DFT results

compound  space group  theory  c12 [GPa]  c44 [GPa]  maximum site-projected spin moment [μB]  Poisson's ratio (Voigt–Reuss–Hill average)  longitudinal wave velocity of the polycrystalline aggregate [km/s]  polycrystalline transverse sound velocity [km/s]  observed
Heusler Co₂MnSi  Fm-3m, No. 225  PBE  171.8  144.4  2.986  0.286  6.995  3.827  ordered moment 3.57 μB (Heusler, for Mn)